Calculated properties

* CaZrPb2O6 (F-43m): HSE06 cell volume per atom 14 Å³ per atom
* trigonal Pb2SnSe3 (P-3m1): PBEsol cell volume per atom 28 Å³ per atom
* Na2ScBiSe2S2 (P2/m), +0.5% biaxial strain in the (001) plane: r2SCAN (remark: doubtful) me* 0.81 m0
* tetragonal BaWO4 (I41/amd): PBEsol elastic modulus C33 139.1 GPa, elastic modulus C44 14.48 GPa, Poisson's ratio (Hill) 0.378, aggregate compressional wave velocity VP 3.728 km/s, polycrystalline shear wave velocity 1.649 km/s, θD from elastic constants 207.9 K
* rhombohedral ordered GeSe0.5Te0.5 (R3m), R3m order with 55% unlike pairs: vdW-DF2 (remark: doubtful: it includes the strain energy of another functional's geometry) E − E(R3m order, 40% unlike pairs) -10.74 meV atom⁻¹
* C18H14O2S2 (P-1), at 1 GPa: HSEsol computed VBM–CBM gap 1.2 eV
* tetragonal FeIr4In3 (P4/mmm): PBEsol computed VBM–CBM gap 0.0 eV
* RuNi2Pt2Pd (I4mm): r2SCAN (remark: doubtful) formation enthalpy 0.0 eV/atom
* SnSc6Te10 (R-3m): HSE06+D3(BJ) computed VBM–CBM gap 0.6 eV
* cubic RhGa2 (Fm-3m): PET-OMat-S (machine-learned potential) lowest optical-branch frequency at the BZ center (negative for an imaginary mode) 165.6 cm-1
* monoclinic Au4Al4TeSe7 (Pm): HSE06 computed VBM–CBM gap 2.5 eV
* Mg2Sc2Co (I4/mmm), at 4 GPa: LDA N(E) within ~0.2 eV of EF 0.657 states/eV per atom, spin polarization ratio near the Fermi energy -2.04 %, largest atomic spin magnetic moment 0.372 Bohr magnetons
* hexagonal TiZnIn (P63/mmc): MACE-MPA-0 (machine-learned potential) cell volume per atom 18 Å³ per atom
* orthorhombic Zr3Ru4Ge4 (Immm): EV93 N(E) within ~0.4 eV of EF 0.688 states/eV per atom
* Ti2W7 (P-3m1): PBEsol formation enthalpy -0.1 eV/atom
* monoclinic Ni3S (C2/m), at 15 GPa: PET-OMAD-S (machine-learned potential) cell volume per atom 11 Å³ per atom